Calculated properties

Ni3Al2Si (space group P4/mmm) was studied in a learned potential, on a structure that the potential relaxed and DFT didn't, where its volume by a learned potential, on a structure that it relaxed and DFT didn't equals 11.50 Å³ per atom, its formation energy by a learned potential, on a structure that it relaxed and DFT didn't equals -0.578 eV per atom and its energy above rivals by a learned potential, on a structure that it relaxed and DFT didn't equals 42 meV per atom.
Sr7Cu24ZnO32 (space group Cmm2) was studied in a learned potential, on a structure that the potential relaxed and DFT didn't, where its volume by a learned potential, on a structure that it relaxed and DFT didn't equals 12.91 Å³ per atom, its formation energy by a learned potential, on a structure that it relaxed and DFT didn't equals -1.270 eV per atom and its energy above rivals by a learned potential, on a structure that it relaxed and DFT didn't equals 57 meV per atom.